DFT results

| Formula | Symmetry | Functional | Remark | Magnetization M [μB per atom] | experiment |
|---|---|---|---|---|---|
| C2HfMg4N8Sn | P2/m | GGA-PBEsol | - | 0.0 | - |
| AsP5Ru6Ti6 | P-62m | r²SCAN | - | 0.0 | - |
| Ba2InSbSe5 | Cmc21 | r²SCAN+rVV10 | - | 0.0 | - |
| GaNbO6Sn | Pna21 | HSE | - | 0.0 | - |
| Mg4Cu15Ag5CdZn15 | R-3m | r²SCAN | - | 0.0 | - |
| Y2InB2 | P-6m2 | r²SCAN | the magnetic order is undecided | 0.1 | - |
| Hf3OZr | Cm | r²SCAN | - | 0.0 | - |
| Nb3O6Sc | P63/mcm | r²SCANh | - | 0.0 | - |
| B6C6LiMgNa2 | Cm | r²SCAN | - | 0.0 | - |
| La3Tl | Pm-3m | r²SCAN+rVV10 | the magnetic order is undecided | 0.2 | - |
| Ni7Pd | Fm-3m | r²SCAN | - | 0.7 | - |
| Li2S3Th | C2/m | r²SCAN | - | 0.0 | - |
| GePt6Y2 | C2/m | r²SCAN | - | 0.0 | - |
| LuSe2 | Immm | vdW-DF-cx | - | 0.0 | - |
| MgNb2O6 | R3 | r²SCAN | - | 0.0 | - |
| CoNi | Pmma | r²SCAN | - | 1.3 | Co0.5Ni0.5 (alloy, Fm-3m): saturation moment per atom = 1.14 μB |